1. Al₄GaSb₅ in R3m, (112̄0) face, 6.5 Å thick: PBE+D3(BJ) (remark: doubtful: the gap is so narrow that the bands may be crossed or inverted) theoretical band gap 0.1 eV [observed: Al0.8Ga0.2Sb (alloy, F-43m): band gap 1.49 eV (300 K, cast ingot, p-type 8.6e17 to 2.8e18 cm-3, optical)]